{"formula": "free-standing 2H-MoSe2 monolayer containing Mn_Mo beside V_Se", "xc": "HSE06", "remark": "such sites, shapes and spins missed their lab check", "nearest-neighbour Mn–Se distance in charge state +1 [Å]": 2.42, "Mn Bader charge, charge state +1 [e]": 0.97, "nearest-neighbour Mn–Se distance in charge state 0 [Å]": 2.43, "Mn Bader charge, charge state 0 [e]": 0.97, "nearest-neighbour Mn–Se distance in charge state -1 [Å]": 2.43, "Mn Bader charge, charge state -1 [e]": 0.98}